Crystal; Symmetry; System; Theory; Remark; Result
ordered KGaI0.5Br2.5; P1, no. 1; -; BLYP; -; computed smallest direct gap 1.147 eV
Ag2Mg2Sb4Sr3; P-3m1, no. 164; -; r2SCAN; -; computed smallest direct gap 0.966 eV
Bi2CoFeO8; Cmmm, no. 65; -; SevenNet-l3i5 (machine-learned potential); -; "shear modulus (Hill average) 41.76 GPa; Young's modulus (Hill average) 113.3 GPa; Poisson's ratio (Hill average) 0.357; longitudinal speed of sound in a polycrystal 5.067 km/s; transverse speed of sound in a polycrystal 2.390 km/s; elastic Debye temperature 345.0 K"
Na2Se3Si; P21/c, no. 14; -; MACE-MPA-0 (machine-learned potential); -; lowest optical phonon at the zone centre (negative if imaginary) 36.15 cm⁻¹
ordered RbMg0.5Zn0.5F3; Fm-3m, no. 225; -; PBEsol; -; "density 4.572 g/cm³; mean distance to the nearest neighbour 2.198 Å; lattice constant a 8.164 Å; mean distance from the Zn site to its 6 nearest neighbours 2.061 Å"
CdTa2O6; C2/m; -; HSE06; -; volume 13.5 Å³/atom
Mo3PtS7Te; Pm, no. 6; -; optPBE-vdW; -; volume 20.9 Å³/atom
Co2WZn; P4/mmm, no. 123; -; HSE06; -; "density of states within about 0.2 eV of the Fermi level 0.455 states/eV per atom; mean Fermi velocity 6.369 10⁵ m/s"
Ag4B4TeSSe6; P1; -; HSE06; -; computed smallest direct gap 2.339 eV
fluorite-type lead dioxide; -; at 3 GPa; GW (G₀W₀@PBEsol); -; "density of states within about 0.2 eV of the Fermi level 0.265 states/eV per atom; mean Fermi velocity 2.240 10⁵ m/s"
Fe3LaO4; Pm-3n, no. 223; on the lattice of LaAg3O4; r2SCAN; -; magnetic moment 1.38 μB/atom
La2SbSe; R-3m, no. 166; -; r2SCAN; -; volume 31.8 Å³/atom
Bi2FeScO6; P4/mmm; on the lattice of Bi2FeAlO6; SCAN; -; magnetic moment 0.10 μB/atom
Al2CdGeO6; P-3m1, no. 164; -; MACE-MPA-0+D3(BJ) (machine-learned potential); without LO-TO splitting; highest zone-center phonon 822 cm-1
B4Co3Ir3Sc2; P6/mmm, no. 191; -; r2SCAN; -; "lattice constant a 5.291 Å; lattice constant c 5.795 Å; density 10.48 g/cm³; mean distance to the nearest neighbour 2.211 Å; shortest distance from B to its first shell of neighbours 2.027 Å; longest distance from B to its first shell of neighbours 2.186 Å"
As4SSc4Zn; R3m, no. 160; -0.5% uniaxial strain along [11-20]; HSE06; -; computed smallest direct gap 1.988 eV